DFT results

## LaSbP2 (Cm)
DFT-PBEsol results
G_Hill: 34.96 GPa
aggregate Young's modulus Y (VRH): 89.33 GPa
ν_H: 0.278
aggregate compressional wave velocity V_P: 4.460 km/s
isotropic aggregate V_S: 2.475 km/s
Debye temperature from elastic constants: 286.7 K

## PdSeO3, H(O) defect (3-fold site) in a sheet, site fraction 1/18
vdW-DF-C09 results
remark: doubtful: it includes the strain energy of another functional's geometry
substitution energy: 1.89 eV

## CsReCl6 (R-3), (11-20) surface, 9.3 Å film
DFT-PBEsol results
density of states N(E) averaged over approximately E_F ± 0.2 eV: 0.695 states/eV per atom
spin polarisation near the Fermi level: 100 %
largest on-site spin moment: 1.234 μB

## Nb4AlC2P (P-6m2), Hg(Al) defect, site fraction 1/4
DFT-r2SCAN results
density of states N(E) averaged over approximately E_F ± 0.4 eV: 0.377 states/eV per atom

## CuInSn (R-3m), neutral H interstitial, 24-atom cell, from the pure elements
DFT-HSE06 results
remark: doubtful: it includes the strain energy of another functional's geometry
E_f: 0.97 eV

## ZnGa5O8 (I-4m2)
DFT-r2SCAN results
density of states N(E) averaged over approximately E_F ± 0.4 eV: 0.079 states/eV per atom

## Au3Cu3Ga(0001) surface (P6_3/m), 11.2-Å-thick slab
vdW-DF3-opt1 results
work function φ: 5.26 eV

## K2MnI5(100) surface (I4mm), 12.5-Å-thick slab
DFT-HSE06 results
average nearest-neighbor distance: 2.970 Å
separation of the film's two opposite outermost atomic planes: 11.77 Å
closest atom–atom distance: 2.705 Å

## Ca5ZnIn4(110) surface (P4/mmm), 10.7-Å-thick slab
DFT-r2SCAN results
remark: doubtful: the cells may differ in a second way, such as a distortion that only some of them made, so their differences needn't come from the stated change
average nearest-neighbor distance: 3.219 Å
separation of the film's two opposite outermost atomic planes: 8.804 Å

## Au4AgCu2 (Pbam), Cu(Ag)^{0} defect, 28 atoms/cell
DFT-r2SCAN results
mean radial shift ⟨Δr⟩ of the defect's first neighbours (negative if inward): -0.173 Å
greatest distance moved by any host atom: 0.943 Å

## SnSe5 (C2/m), Al(Sn) defect, site fraction 1/6
vdW-DF2 results
computed largest energy gap near the Fermi level: 0.437 eV
computed electronic gap between occupied and empty levels: 0.000 eV

## CrAl3(0001) surface (P6_3/mmc), 6.8-Å-thick slab
DFT-HSE06 results
remark: doubtful
work function φ: 4.20 eV